Simulation summary

r2SCAN+U gives CuCo2O3 [P6_3mc, no. 186] a highest magnetic moment on any atom of 2.34 Bohr magnetons, a μ0M of 0.00 T and an E(lowest non-FM order) − E(FM) of -102 meV per magnetic atom. r2SCAN+U gives CaYNiF7 [Pmn2_1, no. 31] a ΔEf of -3.71 eV/atom. r²SCAN gives Fe2PdSn [I4/mmm, no. 139] a density of 9.32 g/cm³, an energy above the lowest-energy combination of other phases of 201 meV per atom, an atomisation energy per atom of 4.22 eV/atom and a D(EF) of 0.51 per eV per atom. r2SCAN+U gives MnVO3 [Cc, no. 9] an energy of the lowest non-altermagnetic order relative to the lowest altermagnetic order of -5.0 meV per magnetic atom.